gas-phase reaction Ru(cymene) + Si(OH)3(Si(OH)3) → Ru(Si(OH)3)2(cymene), second reactant: a molecular model of an oxygen vacancy, which is an Si-Si bond; surface modeled: silica; cymene: p-cymene
functional: PBE0-D3(BJ)//ωB97X-D3(BJ) (ωB97X-V for some structures)
remark: not checked against measurements; the new group bends back onto the metal, which a surface may not allow
heat of reaction ΔH at 298 K: -291.8 kJ/mol

gas-phase reaction of Sn(N(CH3)2)4 with CH3 to form Sn(CH3NCH2)(N(CH3)2)3 and CH4
functional: ωB97M-V//ωB97X-D3(BJ)
heat of reaction ΔH at 298 K: -64.6 kJ/mol
Gibbs free energy change for the reaction at 100 °C and 1 bar: -70.6 kJ/mol
Gibbs free energy change for the reaction at 200 °C and 1 bar: -72.2 kJ/mol
Gibbs free energy change for the reaction at 300 °C and 1 bar: -73.8 kJ/mol
Gibbs free energy change for the reaction at 400 °C and 1 bar: -75.3 kJ/mol

gas-phase reaction CoCp(CO) + Si(OOH)(OSiH3)3 → CoH(OOSi(OSiH3)3)Cp(CO), second reactant: a molecular model of a hydroperoxide; surface modeled: silica
functional: PBE0-D3(BJ)//ωB97X-D3(BJ)
remark: not checked against measurements
heat of reaction ΔH at 298 K: 2.6 kJ/mol

vapor-phase ligand metathesis of SiHCl3 with GeH4 giving SiH2Cl2 and GeH3Cl
functional: CCSD(T)//ωB97X-D3(BJ)
remark: not checked against measurements
heat of reaction ΔH at 298 K: 29.1 kJ/mol